First-principles data

Crystal & Space group & System & Functional & Remark & Result \\
\hline
beta-silicon nitride & P6$_{3}$/m, #176 & nearest-neighbor $\mathrm{C_{Si}}$–$\mathrm{O_{N}}$ pair, lowest-energy structure taken separately for each charge & HSE06 hybrid DFT & not checked against measurements & hydrostatic strain-induced shift in formation energy for charge state q = -1 at ΔV/V = -1.5%, with E$_{F}$ at the valence band maximum -93 meV; hydrostatic strain-induced shift in formation energy for charge state q = -1 at ΔV/V = +1.5%, with E$_{F}$ at the valence band maximum 80 meV; formation enthalpy change of the defect in charge state -1 with -2% equibiaxial strain in the (001) plane, Fermi energy at the valence-band edge -332 meV; formation enthalpy change of the defect in charge state -1 with +2% equibiaxial strain in the (001) plane, Fermi energy at the valence-band edge 231 meV; formation energy at -1% strain under [100] uniaxial stress relative to the unstrained crystal, charge state -1, energetically most favourable orientation, Fermi level at the valence band maximum -48 meV; formation energy at +1% strain under [100] uniaxial stress relative to the unstrained crystal, charge state -1, energetically most favourable orientation, Fermi level at the valence band maximum 30 meV \\
porous carbon-doped oxide (SiCOH) with a methyl-to-silicon ratio of 2:3 (Si$_{27}$C$_{18}$O$_{45}$H$_{54}$ supercell) & - & one HF molecule & transition-state theory on rev-vdW-DF2 on r2SCAN+rVV10 geometries & not checked against measurements; the glass is a bond-switching model; uncertain by an order of magnitude or more; a real film may be far more permeable; in some cells the top is approximate, as no saddle converged, or a lower path may be missing, or one of the path's saddles is unconfirmed, so the barrier may be too low & log10 of the permeation coefficient in mol/(m·s·Pa) (low-pressure limit, 200 °C, median of 5 cells) -11.9; log10 of the permeation coefficient in mol/(m·s·Pa) (low-pressure limit, 400 °C, median of 5 cells) -12.2 \\
wurtzite Al0.67Sc0.33N with Ga on 16.7% of the cation sites & - & (0001) film at -2% biaxial strain, one quasi-random Al24Sc16Ga8N48 cell, uniform polarization reversal through the layered hexagonal structure & DFT-LDA & not checked against measurements & energy barrier for polarization reversal 373.5 meV per formula unit; energy difference between the reversed and initial states at fixed dopant positions 1.4 meV per formula unit \\
gaseous Ru(iPr-fmd)2 & - & iPr-fmd: N,N'-diisopropylformamidinato & ωB97M-V//PBE0-D3(BJ) & - & spin multiplicity of the ground state 3 \\
a free-standing (110) film of 7 cation layers cut from cubic (Fm-3m) HfO2 & - & bare, held to its symmetry & one-shot HSE06 on r2SCAN+rVV10 orbitals and geometries & not checked against measurements; keeps its phase only while its symmetry is held; the k-mesh can miss a band edge & average ionization potential of the two surfaces 5.81 eV; average electron affinity (EA) of the top and bottom surfaces 1.23 eV; calculated energy gap (counting any surface states) 4.58 eV \\
aluminum (Al) & Fm$\bar{3}$m, #225 & - & LAK & not checked against measurements & areal ballistic conductance for transport normal to the (001) plane 1.44 ×10¹⁵ S/m²; areal ballistic conductance for transport normal to the (110) plane 1.34 ×10¹⁵ S/m²; areal ballistic conductance for transport normal to the (111) plane 1.37 ×10¹⁵ S/m²; direction-averaged specific Sharvin conductance 1.38 ×10¹⁵ S/m² \\
I_Te in free-standing monolayer 2H-MoTe$_{2}$ & - & - & rev-vdW-DF2 & such values missed their lab check & E(+/0) - E$_{VBM}$ 0.78 eV; E$_{CBM}$ - E(+/0) 0.33 eV; Fermi-level position of the +1/0 charge-state transition, with the vacuum level as zero -4.30 eV; E(0/-) - E$_{VBM}$ 1.30 eV; E$_{CBM}$ - E(0/-) -0.19 eV; Fermi-level position of the 0/-1 charge-state transition, with the vacuum level as zero -3.78 eV \\
Sr-Pd-Bi compound SrPd$_{2}$Bi$_{2}$ & P4/nmm, #129 & relaxed using the r2SCAN functional & PBEsol + Boltzmann transport with a constant mean free path & the same calculation in r2SCAN missed its lab check; without dispersion, so weakly bound layers or chains may lie too far apart; a component's sign depends on the scattering that is assumed; so anisotropic that a polycrystal's value can lie far from the mean & ordinary low-field Hall coefficient R$_{H}$ for B ∥ a at 295 K (negative for electrons) 3.67 ×10⁻¹⁰ m³/C; low-field ordinary R$_{H}$ (295 K, H ∥ c) 1.57 ×10⁻¹⁰ m³/C; orientation-averaged normal Hall coefficient at 295 K (low field, negative for n-type conduction) 2.98 ×10⁻¹⁰ m³/C \\
an extra Mo atom in hydrogenated amorphous silicon carbide (SiC:H) with 42% H & - & mean over cells' lowest sites & HSE06 on r2SCAN geometries & not checked against measurements; the glass is a bond-switching model & E(2+/+) - E$_{VBM}$ 0.34 eV; E(+/0) - E$_{VBM}$ 1.20 eV \\
amorphous phase of In-Ga-Zn-O with 3:1:2 cation stoichiometry & - & O atom (bonded to 2 In and 1 Ga; 3.07 Å from the defect) at an O vacancy holding one H (charge +1; as H on metal; the missing O was bonded to 1 In, 1 Ga and 2 Zn; nearest metals Ga at 1.7 Å, In at 2.2 Å, Zn at 2.9 Å, Zn at 3.0 Å and Zn at 3.0 Å) & LAK on r2SCAN geometries & such values missed their lab check; a learned potential made the glass; includes a lasting rearrangement of the glass & ¹⁷O quadrupole coupling constant (C_Q) 4.06 MHz \\
hydrogenated amorphous silicon carbonitride (SiCN:H) with 39% H (modelled as Si36N22C28H54) & - & reaction Si-CH3 + NH3 → Si-NH2 + CH4 of one molecule with one Si-CH3 bond, at one 1.87 Å bond picked as typical, with the attacked Si bonded to 2 N and 2 C, and the leaving C to 3 H and 1 Si at angles of 110°, 111° and 113° to the bond, at the transition state & r2SCAN+rVV10 & the glass is a bond-switching model & Bader effective charge of the Si being attacked 2.94 e; net Bader charge on the departing C -0.46 e; net Bader charge on the reacting molecule's N -1.50 e; Bader charge on the transferred H atom 0.49 e \\
wurtzite AlN with Yb on 33.3% of the cation sites & - & stress-free, one quasi-random Al32Yb16N48 cell & DFT (PBEsol) & - & piezoelectrically stiffened longitudinal sound velocity along the c axis 6.45 km s⁻¹ \\
clean Ru(0001) & - & surface Ru atom (bonded to H and 9 Ru, and to C of the adsorbate; 0.1 Å above the adsorbate-free surface's top heavy atom) beside the adsorbed product of the step OMe* → H2C=O* + H* (earlier: OMe is adsorbed alone), surface coverage 0.99 nm⁻² & r2SCAN on r2SCAN+rVV10 geometries & the product may have lower forms & Bader charge on Ru in the ground state 0.14 e; Ru Bader charge (core-hole state, incl. hole charge) -0.18 e \\
clean Mo(110) & - & pyrrole adsorbed, supercell area of 1.12 nm² & transition-state theory on optB88-vdW//r2SCAN+rVV10 & not checked against measurements & Arrhenius E$_{des}$ for intact molecular desorption at 250 °C 2.11 eV; log10 of the rate coefficient for molecular desorption in s⁻¹ at 150 °C -6.7; log10 of the rate coefficient for molecular desorption in s⁻¹ at 250 °C -1.9; log10 of the rate coefficient for molecular desorption in s⁻¹ at 350 °C 1.4; log10 of the rate coefficient for molecular desorption in s⁻¹ at 450 °C 3.7 \\
gaseous InCl(OtBu) & - & name: (tert-butoxo)chloroindium & binary-encounter-Bethe (BEB) theory on Hartree-Fock orbitals with an ωB97M-V threshold & not checked against measurements & total electron ionization (EI) cross-section maximum 18.5 Å²; electron energy at the ionization cross section maximum 78 eV \\
a-Al$_{2}$O$_{3}$/a-Si$_{3}$N$_{4}$ stack & - & Al atom (bonded to 5 O at 1.82 to 1.92 Å; 4.6 Å into the amorphous Al2O3 from the interface) in a stack & HSE06 hybrid DFT & one small model of the interface & IAO atomic charge of aluminum in the electronic ground state 1.31 e \\
Si-terminated IrSi(011) slab (axes b < a < c) carrying adsorbed CH$_{3}$NH$_{2}$ & - & - & r2SCAN+rVV10//rev-vdW-DF2 & the same calculation in rev-vdW-DF2 missed its lab check & E$_{ads}$ (negative if bound) -1.82 eV; E$_{form}$ (ref. CH$_{4}$(g), NH$_{3}$(g), H$_{2}$(g)) -0.67 eV \\
bare Si(001)-(2×1) surface, biaxial strain −3.0% & - & neutral Ge atom on Si's site, surface supercell of 2.22 nm² & r2SCAN+rVV10 & - & d$_{avg}$ of the Ge–host bonds with Ge in atomic layer 6 2.36 angstrom; mean length of the Ge atom's bonds to the host (in the ninth atomic layer) 2.36 Å \\
amorphous phase of In-Ga-Zn-O with 3:2:1 cation stoichiometry & - & O atom (bonded to 2 In and 1 Ga; 3.32 Å from the defect) at an O vacancy holding one H (charge +1; as H on metal; the missing O was bonded to 3 In and 1 Ga; nearest metals Ga at 2.1 Å, In at 2.2 Å, In at 2.3 Å, In at 2.6 Å and Zn at 3.6 Å) & r2SCAN meta-GGA & such values missed their lab check; a learned potential made the glass & ¹⁷O quadrupole coupling constant (C_Q) 5.70 MHz; η (EFG) 0.40 \\
amorphous phase of In-Ga-Zn-O with 1:1:2 cation stoichiometry & - & O atom (bonded to 3 In and 1 Zn; 3.08 Å from the defect) at an O vacancy (charge 0; the missing O was bonded to 1 In and 2 Zn; nearest metals In at 1.8 Å, Zn at 1.8 Å, Zn at 2.2 Å, Zn at 2.8 Å and In at 3.4 Å) & r2SCAN meta-GGA & such values missed their lab check; a learned potential made the glass & ¹⁷O quadrupole coupling constant (C_Q) 4.13 MHz; η (EFG) 0.50 \\
polar orthorhombic (Pca21) HfO2 with Ce on 12.5% of the cation sites & - & (001) film at 0% biaxial strain, one quasi-random Hf28Ce4O64 cell, single domain, axis 1 the long one and 3 along the polarization as counted from fluorite & r2SCAN meta-GGA & not checked against measurements & out-of-plane d$_{33}$,f of a substrate-clamped film -3.64 pm/V \\
H-terminated Si(100)-(2×1) (one H per dimer atom) & - & etch step (*Si)2(*SiH)Si(OCH3) + HF(g) → (*Si)2SiF(OCH3) + *SiH2 (HF breaking the Si-Si dimer bond), in-plane cell area of 1.18 nm² & HSE06-D3(BJ)//r2SCAN+rVV10 with a ωB97M-V cluster correction & not checked against measurements & binding energy of the reactant to the surface (negative if bound) -0.43 eV; relative energy of the product (separated reactants = 0) -1.56 eV \\
Nb(110) bearing 7.3 terrace F per nm² & - & etch step *NbF4 + *F → NbF5(g) (the Nb is an adatom, and takes F from the terrace), cell area 1.23 nm² & r2SCAN+rVV10 & not checked against measurements; a higher saddle may lie on the way & activation barrier 0.77 eV; reverse barrier from the adsorbed products 0.14 eV; E$_{a}$,overall (largest rise from any state to a later one, incl. desorption) 3.80 eV \\
the gas-phase reaction PbBr → Pb + Br & - & - & r2SCAN-D4//PBE0-D3(BJ) & spin-orbit coupling is treated only roughly & bond dissociation energy at 298 K (as an enthalpy) 271.2 kJ/mol \\